compound; space group; theory; magnetic moment [μB per atom]
CaNiIn4; Pmma; r2SCAN; 0.00